In8GaSn6 (10-11) surface in No. 148, film thickness 13.6 Å | DFT-PBEsol | mean distance to the nearest neighbour 3.037 Å | distance between the film's outermost nuclei 12.28 Å | shortest distance between two atoms 2.828 Å
CaMg4Au2 in P42/mnm, (001) surface, 11.1 Å film | DFT-r2SCAN | mean distance to the nearest neighbour 2.779 Å | distance between the film's outermost nuclei 8.898 Å | shortest distance between two atoms 2.681 Å
Sc2HfB6 in P6/mmm, (10-10) surface, 4.7 Å film | DFT-r2SCAN | mean distance to the nearest neighbour 1.978 Å | distance between the film's outermost nuclei 3.401 Å | shortest distance between two atoms 1.674 Å
SrPd2InSn (100) surface in No. 129, film thickness 4.7 Å | DFT-PBEsol | mean distance to the nearest neighbour 2.740 Å | distance between the film's outermost nuclei 3.429 Å | shortest distance between two atoms 2.643 Å
LaY2Ni4Zn2 (010) surface in No. 12, film thickness 6.2 Å | DFT-r2SCAN | mean distance to the nearest neighbour 2.491 Å | distance between the film's outermost nuclei 4.571 Å | shortest distance between two atoms 2.352 Å
Sc3Ga (111) surface in No. 221, film thickness 10.0 Å | DFT-r2SCAN | mean distance to the nearest neighbour 2.991 Å | distance between the film's outermost nuclei 7.709 Å | shortest distance between two atoms 2.924 Å
SrMg2Pt (11-20) surface in No. 160, film thickness 6.9 Å | DFT-r2SCAN | mean distance to the nearest neighbour 2.783 Å | distance between the film's outermost nuclei 5.808 Å | shortest distance between two atoms 2.604 Å
GeSiO4 in Pc, (010) surface, 14.2 Å film | DFT-r2SCAN | mean distance to the nearest neighbour 1.639 Å | distance between the film's outermost nuclei 13.52 Å | shortest distance between two atoms 1.608 Å
Rh3Zn2Sb (11-20) surface in No. 164, film thickness 8.7 Å | DFT-r2SCAN | mean distance to the nearest neighbour 2.570 Å | distance between the film's outermost nuclei 6.971 Å | shortest distance between two atoms 2.536 Å
Sc2Rh6B in Fm-3m, (111) surface, 18.3 Å film | DFT-r2SCAN | mean distance to the nearest neighbour 2.216 Å | distance between the film's outermost nuclei 16.07 Å | shortest distance between two atoms 2.033 Å
V (vanadium metal) in No. 227, (001) face, film thickness 8.0 Å | DFT-r2SCAN | mean distance to the nearest neighbour 2.370 Å | distance between the film's outermost nuclei 6.754 Å | shortest distance between two atoms 1.969 Å
TiNb2Ru6Al3 (001) surface in No. 71, film thickness 6.5 Å | DFT-r2SCAN | mean distance to the nearest neighbour 2.570 Å | distance between the film's outermost nuclei 4.483 Å | shortest distance between two atoms 2.520 Å
PbCdSe2 (10-10) surface in No. 186, film thickness 7.3 Å | DFT-r2SCAN | mean distance to the nearest neighbour 2.700 Å | distance between the film's outermost nuclei 8.110 Å | shortest distance between two atoms 2.539 Å
La3Ni4Ga2 (010) surface in No. 12, film thickness 8.4 Å | DFT-r2SCAN | mean distance to the nearest neighbour 2.534 Å | distance between the film's outermost nuclei 6.711 Å | shortest distance between two atoms 2.360 Å
Ti2Bi (100) surface in No. 139, film thickness 10.2 Å | DFT-r2SCAN | mean distance to the nearest neighbour 2.840 Å | distance between the film's outermost nuclei 8.496 Å | shortest distance between two atoms 2.772 Å
In3Ga2Sn2 in C2/m, (100) surface, 10.2 Å film | DFT-PBEsol | mean distance to the nearest neighbour 2.959 Å | distance between the film's outermost nuclei 9.155 Å | shortest distance between two atoms 2.765 Å